Simulation summary

A neutral Pd vacancy (site 2 of 2) in Pd2S3Se [Pc] (24-atom cell, from the pure elements) was studied in BEEF-vdW (remark: doubtful: it includes the strain energy of another functional's geometry), where its formation energy equals 1.4 eV.
Hf4Mn2FeCo5 [C2/m] was studied in PBEsol, where its volume equals 13 Å³ per atom.
Within HSE06, a neutral Fe antisite on the Ta site in FePTa4 [P4/mcc] (24-atom cell, from the pure elements) (remark: doubtful: it includes the strain energy of another functional's geometry) is found to have a formation energy of 0.2 eV.
Hf4Ni9Ti5 [P31m] was studied in SCAN, where its density of states within about 0.4 eV of the Fermi level equals 0.747 states/eV per atom, its spin polarisation near the Fermi level equals 18.48 % and its largest spin moment on one atom equals 0.469 μB.
Within vdW-DF-C09, Ti replacing vanadium in O4ScV [Cmcm] (1 in 6) (remark: doubtful: it includes the strain energy of another functional's geometry) is found to have a substitution energy of 1.1 eV.
SbSiTe3 [R-3] was studied in LMBJ, where its mean electron effective mass equals 0.14 electron masses.
Cu3Au-type Ir3V was studied in r²SCAN-L, where its density of states within about 0.4 eV of the Fermi level equals 0.678 states/eV per atom.
Within PBEsol, Ag2Pt5Rh2 [Imm2] is found to have a longitudinal speed of sound in a polycrystal of 4.469 km/s, a transverse speed of sound in a polycrystal of 2.133 km/s and an elastic Debye temperature of 289.7 K.
Within HSE06, a (100) slab of IrLa4Ru [Cmmm] (18.8 Å film) is found to have a calculated band gap of 0.0 eV.
Cu substituting for Ni in Fe3NiN [Pm-3m] (1 in 8) was studied in PBEsol, where its lattice constant a equals 3.689 Å, its mean distance from the doped site to its 12 nearest neighbours equals 2.662 Å and its change in volume per atom equals -0.849 %.
Within HSE06, Sn substituting for Bi in Pt9In2Bi [P4/mmm] (1 in 4) is found to have a substitution energy of -1.4 eV.
A (001) slab of PuSb [Fm-3m] (9.2 Å film) was studied in mTASK, where its net magnetic moment equals 2.5 μB per atom.
A (0001) slab of Ba3C3N3Rh [P6_3/m] (5.7 Å film) was studied in PBEsol, where its surface energy equals 0.5 J/m².
A (010) slab of Au5SnY6 [Cmmm] (15.2 Å film) was studied in r²SCAN+D3(BJ), where its work function equals 3.4 eV.
A neutral Sc antisite on the In site (4-fold site) in In2S4Sc [Imma] (28-atom cell) was studied in HSE03, where its density of states within about 0.4 eV of the Fermi level equals 0.340 states/eV per atom.
Within MACE-MPA-0 (machine-learned potential), IMgSbSe2 [C2/m] is found to have a volume of 29 Å³ per atom.
Within WC, Fe3In [P6_3/mmc] is found to have a net magnetic moment of 1.7 μB per atom.
L21 Co2GaMn was studied in PET-OMat-S (machine-learned potential), where its volume equals 12 Å³ per atom.
MgSnZr6 [P-6m2] was studied in PET-OMat-S (machine-learned potential), where its elastic constant C44 equals 39.28 GPa, its Poisson's ratio (Hill average) equals 0.322, its longitudinal speed of sound in a polycrystal equals 4.745 km/s, its transverse speed of sound in a polycrystal equals 2.434 km/s and its elastic Debye temperature equals 287.6 K.
A (11-20) slab of Ag2SrZn [R-3m] (9.1 Å film) was studied in PET-OMat-S (machine-learned potential), where its surface energy equals 0.6 J/m².
The (11-20) surface of InAl3As3Sb [P3m1] (10.4 Å film) was studied in N12-SX, where its electron affinity equals 3.5 eV.
Within r2SCAN, Ge4Mg7Pb [Imm2] (middle pair) (remark: doubtful) is found to have a density of states within about 0.4 eV of the Fermi level of 0.254 states/eV per atom.
Within HSE06, a (110) slab of CoIr4 [I4/m] (12.6 Å film) is found to have a calculated band gap of 0.0 eV.
Within r²SCAN+D4, the (010) surface of Sr2Bi2O2Te3 [C2/m] (6.4 Å film) is found to have a work function of 4.0 eV.